We ran HSE06 on Na2PbI4 [I4/mmm] and found that its calculated min. direct gap is 2.44 eV.
When Y(AsF6)F2 [P2/m] is calculated with PBE, the calculated density is 2.57 g/cm³, the E_hull (compound itself excluded from the hull) is 17 meV/atom and the cohesive energy Ec is 4.50 eV per atom.
When Gd2Rh6B (gadolinium rhodium boride) [Fm-3m] is calculated with r2SCAN, the calculated density is 11.35 g/cm³, the E_hull (compound itself excluded from the hull) is -18 meV/atom, the cohesive energy Ec is 5.91 eV per atom and the DOS at EF is 0.66 per eV per atom.
When EuMg2FeH8 (europium magnesium iron hydride) [P-3m1] is calculated with r2SCAN (remark: the magnetic order is undecided), the magnetization M is 0.58 μB/atom.